DFT results

* CrIr6Pd in P4/mmm, #123: DFT-r2SCAN DOS within ~0.4 eV of EF 0.891 states/eV per atom, spin polarization ratio near the Fermi energy 15.32 %, highest spin moment of any atom 2.289 μ_B
* La4Ag3Au in P4/mmm, #123: DFT-r2SCAN DOS within ~0.4 eV of EF 0.933 states/eV per atom
* Zn2Al3 in P-3m1, #164, substitutional gallium on the aluminum site (GaAl) (next to 6 Al and 6 Zn), 1 in 21: r²SCAN+SOC DOS within ~0.4 eV of EF 0.328 states/eV per atom
* WTiMo2Se8 in Imm2, #44, neutral antisite molybdenum on the selenium sublattice (MoSe) (site 1 of 4), 24-atom cell: GFN1-xTB (tight binding) (remark: doubtful: the cells may differ in a second way, such as a distortion that only some of them made, so their differences needn't come from the stated change) DOS within ~0.4 eV of EF 0.536 states/eV per atom
* Ti4CSb2P in P-3m1, #164: DFT-r2SCAN DOS within ~0.4 eV of EF 0.595 states/eV per atom
* Zr2TiPt2Ni in P21/m, #11: BEEF-vdW DOS within ~0.4 eV of EF 0.811 states/eV per atom
* Ti2SnN in P63/mmc, #194, neutral nitrogen monovacancy (VN), 32-atom cell: r²SCAN+SOC DOS within ~0.4 eV of EF 0.650 states/eV per atom
* PbO2 in Pnma, #62: DFT-r2SCAN (remark: doubtful: the average over energy may be far from the value at the Fermi level itself, and can even change the other way) DOS within ~0.4 eV of EF 0.540 states/eV per atom
* CoPtSe4, substitutional aluminum on the cobalt site (AlCo) in a sheet, 1 in 6: BEEF-vdW DOS within ~0.4 eV of EF 0.769 states/eV per atom
* Mn2Co3Ni3 in P4mm, #99: DFT-PBEsol (remark: doubtful) DOS within ~0.4 eV of EF 1.259 states/eV per atom, spin polarization ratio near the Fermi energy 47.55 %, Voigt–Reuss–Hill shear modulus 127.3 GPa, Young's modulus (Voigt–Reuss–Hill average) 317.3 GPa, single-crystal elastic constant C11 316.2 GPa, single-crystal elastic constant C12 151.6 GPa
* ScAu4Zn2Al in R-3m, #166, neutral antisite aluminum on the scandium sublattice (AlSc), 32-atom cell: AM05 DOS within ~0.4 eV of EF 0.340 states/eV per atom
* Pt6In8Si in R-3, #148: MS-B86bl DOS within ~0.4 eV of EF 0.241 states/eV per atom